Simulation summary

According to ωB97M-V//ωB97X-D3(BJ), gaseous Ti(NHtBu)(OMe)3 (name: (tert-butylamido)trimethoxotitanium) has a change in the cation's energy on relaxing from the neutral's geometry of -0.88 eV.
At the HSE06 level, aluminum- and scandium-doped Pca2_1 HfO2 with the two dopants on 3.12% and 3.12% of the cation sites respectively and 1.56% of the O sites vacant for charge compensation (zero external stress, random alloy modelled by one Hf30AlScO63 SQS) (remark: not checked against measurements) shows a mean optical permittivity of 4.35.
At the ωB97M-V//ωB97X-D3(BJ) level, the gas-phase dissociation Mn(OH)(hfac) → Mn(hfac) + OH (hfac: hexafluoroacetylacetonato) (remark: not checked against measurements) shows a bond dissociation energy at 0 K of 4.39 eV.
At the r2SCAN level, O at a vacancy of Pd near Pd on Al's site in trigonal Pd2Al3 (P-3m1) (replacing one 1a Al atom) (remark: probably only metastable against splitting into two defects) shows a distance from the O defect atom to the nearest Pd site of the perfect lattice of 1.39 Å.
According to transition-state theory with Eckart tunneling on r²SCAN-D4//ωB97X-D3(BJ), the gas-phase reaction Ir(Me-amd)(CO)2 + CH3 → Ir(CH3NC(CH3)NCH2)(CO)2 + CH4 (Me-amd: N,N'-dimethylacetamidinate) (remark: not checked against measurements) has a log10 of the rate constant in cm³ molecule⁻¹ s⁻¹ (100 °C, high-pressure limit) of -14.7, a log10 of the rate constant in cm³ molecule⁻¹ s⁻¹ (200 °C, high-pressure limit) of -14.4, a log10 of the rate constant in cm³ molecule⁻¹ s⁻¹ (300 °C, high-pressure limit) of -14.2 and a log10 of the rate constant in cm³ molecule⁻¹ s⁻¹ (400 °C, high-pressure limit) of -14.0.
At the rev-vdW-DF2//r²SCAN+rVV10 level, the reaction ZrBr* + F* + SiBr4(g) → ZrBr2* + SiFBr3(g) at the added Zr atom (originally bonded to 6 F) on β-ZrF4(100) with one added ZrF4 unit (1.54 nm² cell) (remark: not checked against measurements) shows a reaction energy of the ligand's uptake of -0.10 eV.
According to RPBE//r²SCAN+rVV10, the etch step *InCl2 + Cl2(g) → *InCl2-Cl + Cl (on 1 P), where Cl is shared with In (Cl2 splitting its Cl-Cl bond; once the site has reacted with 2 Cl2) on bare InP(110) (1.47 nm² cell) (remark: not checked against measurements; a barrierless path may exist; a higher saddle may lie on the way; a lower path may exist; the reference surface relaxed to a lower form; the saddle covers only a later part of the step; the saddle covers only part of the step) has a reverse barrier of 0.21 eV.
At the HSE06 on r²SCAN geometries level, an In atom (bonded to 6 O; to 5 O without the defect; 3.67 Å from the defect) at an O vacancy holding two H (charge 0; as two H on metals; the missing O was bonded to 1 In, 1 Ga and 2 Zn; nearest metals Ga at 1.6 Å, Zn at 1.9 Å, In at 2.5 Å, Zn at 2.7 Å and Zn at 3.4 Å) in amorphous indium gallium zinc oxide with an atomic ratio of In:Ga:Zn = 4:2:3 (remark: such values missed their lab check, which had only other elements; a learned potential made the glass) shows a quadrupole coupling C_Q of ¹¹⁵In of 373 MHz.
At the rev-vdW-DF2 level, the band of the Ru-C stretch of CH bonded to two C and Ru (mixed with the skeletal bend at CH bonded to two C and Ru; one mode per cell) at the reacting site after the step C5H5* → C5H4* + H* (earlier: Cp is adsorbed alone) on bare Ru(0001) surface (1.0 nm² surface cell) (remark: the product may have lower forms) shows a mean length of the stretching bonds of 2.110 Å.
At the r²SCAN-D4//ωB97X-D3(BJ) level, the gas-phase ligand exchange BHBr2 + SiH4 → BH2Br + SiH3Br (remark: not checked against measurements) shows a reaction enthalpy at 298 K of -2.6 kJ/mol.
At the DD-PBE0 on HSE06 geometries level, the vacancy-Mn pair (V(N)–Mn(Ga)) in α-GaN (charge +3, spin 2, about Cs symmetry, nucleus: Ga with 4 N at 1.92 to 1.95 Å, 3.26 Å from the atom with the most spin, mean of 2 alike) shows a quadrupole coupling eQVzz/h of ⁶⁹Ga of -9.60 MHz and a net spin on the atom (in its Voronoi cell) of 0.014 electrons.
According to optB88-vdW//rev-vdW-DF2, ZrI4* + AlCl3* → AlCl3I* + ZrI3* on the Al-terminated (110) surface of D0₂₃ ZrAl3 (remark: the same calculation in rev-vdW-DF2 missed its lab check) has an activation barrier from the separately adsorbed reactants of 1.91 eV.
At the r²SCAN+rVV10 level, a surface Si atom (bonded to H, Si and Ge, and to C of the adsorbate; level with the adsorbate-free surface's top heavy atom) beside intact adsorbed CH2 on (100)-oriented Si0.5Ge0.5 in the 2×1 dimer reconstruction with one chemisorbed H at every dimer atom (surface coverage 0.82 nm⁻²) (remark: one random arrangement of the alloy; partly dissociated, with a bond stretched by over 18%; at best metastable, as a reacted form is lower; a bond of the surface opens) shows a bond length Si-H of 1.50 Å, a bond length Si-Si of 2.36 Å, a bond length Si-Ge of 2.39 Å and a bond length Si-C (to the adsorbate) of 1.89 Å.
According to harmonic transition-state theory on optB88-vdW//rev-vdW-DF2, the reaction MoH2Cp2* + H* → MoH2(Cp)* + CpH* on Mo/Si-terminated tetragonal MoSi2(110) (remark: the same calculation in rev-vdW-DF2 missed its lab check on barriers; only an estimate, as no saddle converged) has a log10 of the forward rate constant in s⁻¹ (200 °C, per site at unit coverages) of 1.8, a log10 of the forward rate constant in s⁻¹ (300 °C, per site at unit coverages) of 3.6, a log10 of the forward rate constant in s⁻¹ (400 °C, per site at unit coverages) of 4.9 and a log10 of the backward rate constant in s⁻¹ (300 °C, per site at unit coverages) of 2.2.
At the rev-vdW-DF2 level, Si3H8 on the Ni-terminated (100) surface of δ-Ni2Si (axes b < a < c) bearing 13.4 Si atoms per nm² (supercell area of 1.05 nm²) (remark: this method missed its lab check on clean surfaces; an adsorbate has partly split; it may split as it lands; it binds differently on the clean surface) shows a change in adsorption energy from the clean surface (positive if weaker) of 2.88 eV.
At the optB88-vdW//rev-vdW-DF2 level, CH3OH* → CH3O* + H* on Mo(110) precovered with 5.3 Cl/nm² (supercell area of 1.12 nm²) (remark: the same calculation in rev-vdW-DF2 missed its lab check on clean surfaces' barriers; the layer rearranges into a higher form than its reference, and a lower one may exist; any barrier to entering the layer is left out) shows an energy of the transition state relative to the gas-phase reactant of -0.20 eV.